Computed values

| crystal | space group | experiment | theory | result |
|---|---|---|---|---|
| La2O5Ti | Pnma, #62 | density = 5500 kg/m³ | DFT (r2SCAN) | density 5.44 g/cm³; energy above competing phases -24 meV/atom; cohesive energy 7.02 eV/atom |
| Cu3FeMnS4 | I-42m, #121 | - | DFT (r2SCAN) | density 4.55 g/cm³; cohesive energy 4.01 eV/atom |
| Br6Hg2Ta | P-1, #2 | - | r²SCAN+rVV10 | density 6.54 g/cm³ |
| KTlPbO2 | C2/m | - | r²SCAN+rVV10 | density 7.77 g/cm³; cohesive energy 3.62 eV/atom |